Calculated properties

| crystal | symmetry | method | remark | result |
|---|---|---|---|---|
| TiVGe | I4/mmm | HSEsol | without LO-TO splitting | top optical phonon 338 cm⁻¹ |
| LiCuInAlSe4 | I-4 | HSE06 | - | volume 23.9 Å³ per atom |
| Ag2CuAl | Pmmm | LDA | - | energy of formation -0.04 eV per atom |
| rhombohedral Lu2AsBi | R-3m | HISS | - | density of states within about 0.2 eV of the Fermi level 0.096 states/eV per atom |